aluminum niobate (space group Cmcm), fixed AlVO<sub>4</sub> cell
functional: PBEsol
modulus of rigidity (Hill average): 44.21 GPa
modulus of elasticity (Hill average): 117.8 GPa
isotropic Poisson ratio (VRH): 0.333
polycrystalline longitudinal elastic wave velocity v<sub>l</sub>: 6.131 km/s
speed of sound (shear waves, polycrystal): 3.070 km/s
Debye characteristic temperature from elastic data: 463.1 K

ordered Cd<sub>0.25</sub>Hg<sub>0.75</sub>S<sub>0.25</sub>Te<sub>0.75</sub> (space group Pmm2)
functional: Stillinger-Weber (force field)
modulus of rigidity (Hill average): 17.36 GPa
modulus of elasticity (Hill average): 46.28 GPa
isotropic Poisson ratio (VRH): 0.333
polycrystalline longitudinal elastic wave velocity v<sub>l</sub>: 3.043 km/s
speed of sound (shear waves, polycrystal): 1.523 km/s
Debye characteristic temperature from elastic data: 161.4 K

YGeTaO<sub>6</sub> (space group P-31c), fixed YTiTaO<sub>6</sub> cell
functional: SevenNet-l3i5 (machine-learned potential)
modulus of rigidity (Hill average): 66.46 GPa
modulus of elasticity (Hill average): 172.1 GPa
c<sub>11</sub>: 272.9 GPa
c<sub>12</sub>: 119.9 GPa
c<sub>13</sub>: 87.76 GPa
c<sub>33</sub>: 169.9 GPa

NiPtZn10 (space group Imm2)
functional: PET-OMat-S (machine-learned potential)
modulus of rigidity (Hill average): 40.92 GPa
modulus of elasticity (Hill average): 108.8 GPa
isotropic Poisson ratio (VRH): 0.329
polycrystalline longitudinal elastic wave velocity v<sub>l</sub>: 4.248 km/s
speed of sound (shear waves, polycrystal): 2.144 km/s
Debye characteristic temperature from elastic data: 296.2 K

Pd<sub>2</sub>AgCu<sub>2</sub>In (space group P-6m2)
functional: SevenNet-l3i5 (machine-learned potential)
modulus of rigidity (Hill average): 22.29 GPa
modulus of elasticity (Hill average): 63.17 GPa
c<sub>11</sub>: 175.9 GPa
c<sub>12</sub>: 141.5 GPa
c<sub>13</sub>: 77.24 GPa
c<sub>33</sub>: 205.1 GPa

Co<sub>3</sub>RuNi<sub>4</sub> (space group P4/mmm)
functional: MACE-MPA-0 (machine-learned potential)
modulus of rigidity (Hill average): 118.0 GPa
modulus of elasticity (Hill average): 302.8 GPa
c<sub>11</sub>: 397.0 GPa
c<sub>12</sub>: 135.9 GPa
c<sub>13</sub>: 172.1 GPa
c<sub>33</sub>: 344.1 GPa

cadmium hafnate (space group R-3), fixed CaHfO<sub>3</sub> cell
functional: PBEsol
modulus of rigidity (Hill average): 43.56 GPa
modulus of elasticity (Hill average): 118.5 GPa
c<sub>11</sub>: 260.3 GPa
c<sub>12</sub>: 141.5 GPa
c<sub>13</sub>: 84.96 GPa

zinc hexafluorostannate (space group R-3)
functional: PBEsol
modulus of rigidity (Hill average): 24.73 GPa
modulus of elasticity (Hill average): 54.70 GPa
c<sub>11</sub>: 47.05 GPa
c<sub>12</sub>: -8.76 GPa
c<sub>13</sub>: 23.28 GPa